We ran optB86b-vdW on monoclinic B4 Hf3 Zr1 (space group Cm, monoclinic) and found that its mean density of states in a window of roughly ±0.4 eV centred on E_F is 0.570 states/eV per atom.
We ran HSE06+D3(BJ) on monoclinic In1 S1 Sb3 Se5 (space group Cm, monoclinic) and found that its computed bandgap energy is 0.9 eV.